Formula & Symmetry & System & Functional & Result \\
\hline
Zn2NiO3 & P-3m1 & -3% biaxial strain in the (0001) plane, other dimensions held & rigid-ion Morse (force field) & total energy per atom referenced to zero strain 26.07 meV atom⁻¹; mean in-plane stress σ∥ (positive = tensile) -16.52 GPa \\
HfMoPb2S4 & P-6m2 & +4.5% uniaxial strain along [1-100] & rev-vdW-DF2 & mean atomic volume 23.0 Å^3/atom \\